At the r2SCAN+rVV10 level, an O-Hf2 dangling bond near the amorphous-HfO2/monolayer-MoS2 heterointerface (1.2 Å into the amorphous HfO2 from interface 1, total charge 0, reaction: O-H → bare O + H on a nearby anion) (remark: one path at one site in one model; not checked against measurements) shows a forward barrier of 0.93 eV, a reverse barrier of 0.16 eV and a reaction energy (final less initial state) of 0.77 eV.
At the r2SCAN level, a regular O atom near the interface of SiO2 on 4H-SiC(1-100) (2.0 Å into the amorphous SiO2 from interface 1, total charge +1, reaction: among the atoms of H in a bond of the channel, a step that breaks C-H and forms O-H) (remark: one path at one site in one model; a more direct path may be much lower; not checked against measurements) shows a forward barrier of 1.71 eV.
At the RPBE level, an unsaturated Ga bond with As_2O back-bonds near the interface of Al2O3 on cation-terminated In0.5Ga0.5As(001) (0.5 Å into the In0.5Ga0.5As from interface 1, the upper cation-terminated (001) face of In0.5Ga0.5As against Al2O3, total charge 0, reaction: Ga-H + H2O → Ga-OH + H2) (remark: one path at one site in one model; not checked against measurements) shows a forward barrier of 1.08 eV.
At the RPBE level, a near-interface Ge dangling bond with two O and one Ge back-bonds at GeO2 on Ge(001) (model 2) (1.1 Å into the amorphous GeO2 from interface 1, total charge 0, reaction: Ge• + NH3 → Ge-NH2 + H) (remark: one path at one site in one model; the bonds that change differ from those named; the released atom ends up bonded, not free; a carrier stays in the bands, so the reacting atoms have another charge; not checked against measurements) shows a forward barrier of 1.49 eV, a reverse barrier of 1.00 eV and a reaction energy (final less initial state) of 0.48 eV.
At the r2SCAN+rVV10 level, V_O near the SiO2/Si(001) interface (0.0 Å into the Si from interface 1, total charge 0, reaction: Si-Si + NH3 → Si-NH2 + H-Si) (remark: one path at one site in one model; the bonds that change differ from those named; may include a change elsewhere in the stack; more than one step, with one saddle converged; not checked against measurements) shows a forward barrier of 1.98 eV and a reverse barrier of 1.38 eV.
At the HISS level, a near-interface Si dangling bond with Si-Ge, Si-O and Si-Si back bonds in the stack of SiO2 on Si0.5Ge0.5(001) biaxially strained to match Si (0.7 Å into the Si0.5Ge0.5 from interface 2, total charge 0, reaction: Si-H → H in one of that atom's back bonds) (remark: one path at one site in one model; the same calculation in HSE06 missed its lab check) shows a forward barrier of 2.16 eV, a reverse barrier of 0.11 eV and a reaction energy (final less initial state) of 2.06 eV.
At the HSE06 level, a Si dangling bond (backed by two O and one Si) near the interface of SiO2 on Si0.75Ge0.25(110) strained to Si (1.4 Å into the amorphous SiO2 from interface 1, total charge 0, reaction: Si-F + H2O → Si-OH + HF) (remark: one path at one site in one model; an end point may not be fully relaxed; the path dips below its start; the reactants have a lower arrangement; not checked against measurements) shows a forward barrier of 0.49 eV and a reaction energy (final less initial state) of -0.48 eV.
At the HISS level, a Si dangling bond (backed by two Si and one O) near the interface of Al2O3 on Si(001) (0.6 Å into the Si from interface 2, the lower (001) face of Si against Al2O3, total charge 0, reaction: Si-H + H′2 → Si-H′ + HH′) (remark: one path at one site in one model; the same calculation in HSE06 missed its lab check) shows a forward barrier of 2.24 eV, a reverse barrier of 2.25 eV and a reaction energy (final less initial state) of -0.01 eV.
At the HISS level, Si_2O≡Si dangling bond near the Si(001)/HfSiO4 interface (0.6 Å into the Si from interface 2, the lower (001) face of Si against HfSiO4, total charge 0, reaction: Si-H + H′2 → Si-H′ + HH′) (remark: one path at one site in one model; the same calculation in HSE06 missed its lab check) shows a forward barrier of 2.21 eV, a reverse barrier of 2.20 eV and a reaction energy (final less initial state) of 0.01 eV.